Compound & Symmetry & Case & Functional & Remark & Magnetic moment [Bohr magnetons per atom] & measured \\
\hline
Ti$_2$WHfO$_8$ & C222, orthorhombic & - & DFT (PBEsol) & - & 0.13 & - \\
C1b PtMnSb & - & - & WC+SOC & - & 1.34 & saturation moment per atom 1.32 μB (ground state) \\
Sn$_2$WFe & P2$_1$, monoclinic & biaxial ε$_∥$ = +0.8%, (010) plane & DFT (PBE) & - & 0.52 & - \\
Co$_3$Fe$_2$Mn & Cmmm, orthorhombic & - & DFT (PBE) & - & 2.28 & - \\
CuPdCo & P$\bar{3}$m1, trigonal & biaxial ε$_∥$ = +1.5%, (0001) plane & DFT (PBEsol) & - & 0.67 & - \\
MoVSSe3 & P3m1 & -2% biaxial strain in the (0001) plane & PBE+D3(BJ) & - & 0.13 & - \\
ordered MnS$_{0.5}$Se$_{0.5}$ & R$\bar{3}$m, rhombohedral & AFM, alternating (10$\bar{1}$0) planes & DFT (r2SCAN) & - & 0.00 & - \\
ordered Mo$_{0.5}$W$_{0.5}$Sb & P$\bar{3}$m1, trigonal & in the CrWSb$_2$ lattice & DFT (r2SCAN) & - & 0.00 & - \\
NiFe$_4$ & R$\bar{3}$m, rhombohedral & - & DFT (r2SCAN) & - & 2.40 & Fe0.8Ni0.2 (alloy): saturation moment per atom 2.22 μB \\
manganese monosulfide & R$\bar{3}$m, rhombohedral & biaxial ε$_∥$ = -3.6%, (0001) plane & DFT (LDA) & - & 0.00 & - \\
ferric oxychloride & P2/c, monoclinic & -1.5% [100] uniaxial strain, lateral dimensions fixed & LDA+U & - & 0.00 & - \\
CrTi$_4$N$_5$ & R$\bar{3}$m, rhombohedral & under 12 GPa pressure & DFT (PBE) & - & 0.20 & - \\
Fe$_6$NbGe$_6$ & P6/mmm, hexagonal & ferromagnetic order & revPBE & - & 0.96 & - \\
Ba2FeNbO6 & P4/mmm & P4/mmm order with 33% unlike pairs & DFT (r2SCAN) & not the ground state & 0.48 & - \\
CoNb & P$\bar{6}$m2, hexagonal & - & DFT (LDA) & - & 0.17 & - \\
CoRu$_3$ & Imm2, orthorhombic & - & WC & - & 0.10 & - \\
NiCo$_5$Ti$_4$ & P4/mmm, tetragonal & [100] axis strained uniaxially by +1.6% & DFT (PBE) & doubtful & 0.36 & - \\
perovskite RbMnF3 & Pm-3m & +2.4% biaxial strain in the (001) plane, other dimensions held & DFT (PBE) & - & 0.00 & - \\
A15 vanadium-gallium & Pm$\bar{3}$n, cubic & - & SCAN & - & 0.41 & - \\
CoPtCu & P3m1 & +0.8% biaxial strain in the (0001) plane & DFT (PBE) & - & 0.64 & - \\
Tl$_4$Ni$_6$B & P6$_3$/mmc, hexagonal & - & DFT (PBE) & - & 0.00 & - \\
Co$_7$MgO$_8$ & Cm, monoclinic & - & PBE+U & - & 0.19 & - \\
Ni$_9$LaMg$_2$ & R$\bar{3}$m, rhombohedral & - & DFT (PBE) & - & 0.19 & - \\
Ta2Nb2CrN5 & C2/m & - & DFT (PBE) & - & 0.25 & - \\